DFT results

* Mg5TeS4 (I4/mmm): HSE06 computed direct gap E_g^dir 2.94 eV
* ZnAg2SiS4 (I-4): HSE06+D3 computed direct gap E_g^dir 3.10 eV, computed band gap with SOC 2.93 eV, density 4.51 g/cm^3, energy relative to the most stable decomposition products -21 meV atom⁻¹; vs experimental value: ZnAg2SiS4 (Pc): optical gap = 3.28 eV; ZnAg2SiS4 (monoclinic, Pc): band gap = 3.28 eV (direct), density = 4.366 g/cm³ (calculated from X-ray cell)
* fresnoite (TiBa2Si2O8): HSE06 computed direct gap E_g^dir 6.00 eV, density 4.39 g/cm^3, energy relative to the most stable decomposition products -12 meV atom⁻¹; vs experimental value: density = 4.446 g/cm³ (fresnoite, tetragonal, single crystal)
* tetragonal PbTiO3 (P4mm): B3LYP computed direct gap E_g^dir 4.40 eV, density 6.97 g/cm^3; vs experimental value: density = 7.95 g/cm³ (tetragonal, single crystal, 293 K)
* rhombohedral bismuth ferrite: r²SCANh computed direct gap E_g^dir 3.27 eV, computed band gap with SOC 3.11 eV, density 8.37 g/cm^3, energy relative to the most stable decomposition products 10 meV atom⁻¹; vs experimental value: density = 8.37 g/cm³
* Zn3MnS4 (P3m1): HSE06 computed direct gap E_g^dir 3.44 eV
* SnCdCu2Te2S2 (Fmm2): HSE06 computed direct gap E_g^dir 0.54 eV, computed band gap with SOC 0.47 eV
* ZnAg2SiSe4 (Pc): HSE06 computed direct gap E_g^dir 2.12 eV, computed band gap with SOC 2.04 eV
* Ca6N3HCl2 (P-3m1): HSE06 computed direct gap E_g^dir 3.27 eV
* α-manganese molybdate: HSE06 computed direct gap E_g^dir 3.36 eV, computed band gap with SOC 3.34 eV
* LaIn3S6 (P21/m): HSE06 computed direct gap E_g^dir 1.96 eV, computed band gap with SOC 1.91 eV
* cesium nickel ferrocyanide (Fm-3m): HSE06 computed direct gap E_g^dir 5.40 eV, computed band gap with SOC 5.36 eV